[r2SCAN+rVV10] a free-standing (0001) film of 6 cation layers cut from hexagonal (P-3m1) La2O3, indexed on a 3.9 × 3.9 × 6.1 Å cell, 2×2 cell, bare (remark: not checked against measurements; the k-mesh can miss a band edge): depth of the bulk conduction band minimum below the mean vacuum level of the two faces = 1.43 eV
[one-shot HSE06 on r2SCAN+rVV10 orbitals and geometries] (-201) slab in vacuum with 6 cation layers cleaved from bulk θ-Al2O3 (space group C2/m), Miller indices referred to a 11.8 × 2.9 × 5.6 Å cell, 2×1 surface cell, 4 H2O adsorbed per 41 Å² cell on each surface (remark: not checked against measurements; some molecules are loosely bound and turn easily; sensitive to the arrangement of H; the k-mesh can miss a band edge): depth of the bulk conduction band minimum below the mean vacuum level of the two faces = 1.23 eV
[one-shot HSE06 on r2SCAN+rVV10 orbitals and geometries] isolated slab with 8 metal-atom layers built from bulk ferroelectric Pca21 Hf0.5Zr0.5O2 in the (101) orientation, polar axis: c, ordering: alternate Hf and Zr planes, adsorbate loading per face: 1 NH3 per 37 Å² (remark: not checked against measurements; it may have no barrier to the lower form; sensitive to the arrangement of H; only metastable; the k-mesh can miss a band edge): depth of the bulk conduction band minimum below the vacuum level of the positive polar face = 0.57 eV, electron affinity from the bulk CBM at the negative polar surface = 2.45 eV
[one-shot HSE06 on r2SCAN+rVV10 orbitals and geometries] anatase TiO2 (101) (bulk I41/amd, free-standing slab, 6 cation layers), 2×1 cell, bare faces, 1 lanthanum in place of titanium and 1 fluorine in place of oxygen per 39 Å² cell, dopants in the second cation layer (remark: not checked against measurements; one-shot gaps come out too wide in this compound; the k-mesh can miss a band edge): E_EA at the dopant-side face = 3.61 eV, electron affinity of the far surface = 4.26 eV, calculated band gap (counting any surface states) = 4.1 eV
[one-shot HSE06 on r2SCAN+rVV10 orbitals and geometries] anatase TiO2 (101) (bulk I41/amd, free-standing slab, 4 cation layers), 2×1 cell, 1 × (O → 2 Cl) on each face, 39 Å² cell (remark: not checked against measurements; one-shot gaps come out too wide in this compound; the k-mesh can miss a band edge): depth of the bulk conduction band minimum below the mean vacuum level of the two faces = 5.44 eV
[r2SCAN+rVV10] unsupported (010) thin film of polar orthorhombic HfO2 (space group Pmn21) with a thickness of 6 metal-atom layers, reference cell for hkl: 3.4 × 5.1 × 3.8 Å, adsorbate loading per face: 2 H2O per 26 Å² (remark: not checked against measurements; sensitive to the arrangement of H; the k-mesh can miss a band edge): depth of the bulk conduction band minimum below the mean vacuum level of the two faces = 1.67 eV